Computed values

NbSnS2Se2 [R3m], at 3 GPa by MS-B86bl => N(E) within ~0.2 eV of EF 0.631 states/eV per atom
LiInGa4Se8 [P-42m] by DFT (PBEsol) => c33 37.87 GPa, c44 16.45 GPa, polycrystalline Poisson's ratio ν (Hill average) 0.282, vL (polycrystal) 3.378 km/s, polycrystalline transverse sound velocity 1.862 km/s, elastic Debye temperature θD 212.1 K
NbFe2Ni5 [I4/mmm] by r2SCAN meta-GGA => E_form -0.02 eV/atom
SrFeAlSe4 [P4/nbm], at 3 GPa by HSE06 hybrid DFT => maximum atom-resolved spin moment 3.827 μ_B